DFT results

r2SCAN+rVV10 predicts that the (110) surface of AlSnF5 in Immm has an E_surf of 0.28 J m⁻².
r²SCAN predicts that RbLa2Ti2NbO10 in P4mm has a modulus of rigidity of 25 GPa and a Young's modulus of 70 GPa.
r²SCAN gives CaFeO4 in P2/c an atomic volume of 11.5 Å3/atom.
the Boltzmann equation for a metal (on r2SCAN's electron-phonon coupling, with PBEsol's spin-orbit correction) gives trigonal Ir₂Ru in P-3m1 a r2SCAN electron mean free path at 300 K, including any spin-orbit correction of 5.9 nm, a ρph(300 K) of 8.26 μΩ-cm, a r2SCAN resistivity of a square wire of width 8 nm at 300 K, including any spin-orbit correction of 11.3 μΩ-cm, an electron Drude lifetime τD at T = 300 K from r2SCAN, with spin–orbit correction if any of 7.2 fs, a ratio of worst-direction to best-direction resistivity in r2SCAN, after any SOC correction of 1.42 and a phonon-limited resistivity at 300 K along the most conductive direction (r2SCAN, with any spin-orbit correction) of 7.45 μΩ-cm.